DFT results

[GGA-PBEsol] Ni5Si in No. 65, (0 1 0) surface, 20.4 Å thick: density of states within about 0.2 eV of the Fermi level = 1.180 states/eV per atom, spin polarisation near the Fermi level = -22.76 %, largest spin moment on one atom = 0.238 μB
[GGA-PBEsol] Au2Ag3Zn6, (001)-cut slab, about 10 Å thick, orientation given in the ordered crystal's axes, with copper in place of the outermost gold: mean distance to the nearest neighbour = 2.499 Å, height between the outermost atoms = 7.528 Å, distance from a replaced site to the nearest atom of the rest of the film = 2.363 Å
[GGA-PBEsol] SnPb7S2Se2Te4 in I4mm (remark: doubtful: the cell and its end members may not have kept one structure): energy of mixing from Pb4SSeTe2 and Sn4SSeTe2 in the P4mm structure = -2.929 meV/atom
[r2SCAN+D3(BJ)] Cd6S2Se3Te in No. 156, neutral selenium self-interstitial, 48-atom supercell, elemental reference states: formation energy = 1.5 eV
[GGA-PBEsol] Ca6Ir6Al2Ga in Immm: formation energy = -0.5 eV per atom
[GGA-PBEsol] TaGeSb in No. 129, (1 0 0) surface, 11.1 Å thick: work function = 4.4 eV
[HSE] barium copper sulfur fluoride, (100)-cut slab, about 8 Å thick, with hydrogen in place of the outermost fluorine: calculated band gap = 2.8 eV
[HSEsol] Hf2O, (001)-cut slab, about 8 Å thick, with zirconium in place of the outermost hafnium: density of states within about 0.2 eV of the Fermi level = 0.520 states/eV per atom
[HSE] ScIrCoB2 in No. 119, neutral scandium vacancy, 25 atoms per supercell: density of states within about 0.4 eV of the Fermi level = 0.292 states/eV per atom
[mBEEF] TiNb2B2 in P4/mbm, (101) surface, 11.5 Å film: work function = 3.7 eV
[PBE0] MgZn2Se2S in No. 8: onset of strong absorption (10 per μm) = 4.799 eV, reflectance at 589 nm = 15.00 %, refractive index at 589 nm = 2.264, extinction coefficient at 589 nm = 0.000, refractive index at 193 nm = 3.026, extinction coefficient at 193 nm = 0.976
[GGA-PBEsol] BaMoF6 in No. 166, (11-20) surface, 7.5 Å thick (remark: doubtful: the gap is so narrow that the bands may be crossed or inverted): calculated band gap = 0.1 eV
[HSE] Hf5Ru6Sn in No. 71: density of states within about 0.4 eV of the Fermi level = 0.062 states/eV per atom
[EV93] CaPd4In2, (100) film, about 8 Å thick (on the ordered crystal's own axes), with Pb for the outermost In: work function = 3.6 eV
[r²SCAN] Sr2Pt4Ga3As in No. 21: lattice constant c = 9.963 Å
[r²SCAN] Ba3Mg2Zn in No. 123, gallium substituting for zinc, 1 out of 4: density of states within about 0.4 eV of the Fermi level = 0.857 states/eV per atom